Ga2SnTe4 (space group Cccm) | r²SCAN+rVV10 | nearest neighbours (Ga–Te): 2.62 Å | nearest neighbours (Sn–Te): 3.35 Å
HfWSi (space group No. 62) | r²SCAN | calculated band gap: 0.00 eV
Al4SnTe7 (space group Pmn21) | r²SCAN+rVV10 | electrons per atom (filled shells, Al 3p): 1.8 | electrons per atom (filled shells, Sn 5s): 1.9 | band centre from the valence band top (filled shells, Sn 5s): -5.94 eV | electrons per atom (filled shells, Sn 5p): 1.9 | electrons per atom (filled shells, Te 5s): 1.7 | band centre from the valence band top (filled shells, Te 5s): -10.89 eV
Ba6Sr12Ca (space group R-3) | r²SCAN | energy of formation: 0.04 eV/atom
CaHf2Rh3 (space group P4/mmm) | r²SCAN | mean Bader charge (Ca): 1.30 e | mean Bader charge (Hf): 1.67 e | mean Bader charge (Rh): -1.55 e
Th7Rh3 (space group No. 186) | r²SCAN | field gradient Vzz (Rh): 10.9 ×10²¹ V/m² | field gradient's asymmetry (Rh): 0.71
Ta4InC2As (space group No. 187) | r²SCAN | nearest neighbours (Ta–C): 2.19 Å | nearest neighbours (Ta–As): 2.64 Å | nearest neighbours (Ta–In): 3.02 Å
CsKPdF6 (space group No. 156) | r²SCAN | energy of formation: -2.33 eV/atom
Ni6AlAs (space group No. 123) | r²SCAN | permittivity at 633 nm (ε1): -12 | permittivity at 633 nm (ε2): 28
NaAlH3 (space group Imm2) | r²SCAN | mean Bader charge (Na): 0.87 e | mean Bader charge (H): -0.81 e
In2Ti3S8 (space group No. 12) | r²SCAN | mean Bader charge (In): 1.35 e | mean Bader charge (Ti): 1.81 e | mean Bader charge (S): -1.02 e
La2Au3Ga5 (space group No. 72) | r²SCAN | states at Fermi level with spin-orbit coupling: 0.40 per eV per atom
AgRh4Te8 (space group No. 216) | r²SCAN+rVV10 | reflectance (450 nm): 47 % | reflectance (550 nm): 43 % | reflectance (633 nm): 44 % | reflectance (650 nm): 44 %
Li4RhSbO6 (space group C2) | r²SCAN shifted to the HSE06 gap | refractive index at 589 nm (perpendicular to the ab plane): 1.94 | refractive index at 589 nm (along b): 2.06 | refractive index at 589 nm (along a): 2.06
orthorhombic CsPbCl3 (space group No. 62) | r²SCAN+rVV10 | electron mass (along c): 0.38 m_e | electron mass (along a): 0.42 m_e | electron mass (along b): 0.67 m_e
LaAu4In (space group No. 216) | r²SCAN | field gradient Vzz (La): 0.00 ×10²¹ V/m² | field gradient Vzz (In): 0.00 ×10²¹ V/m²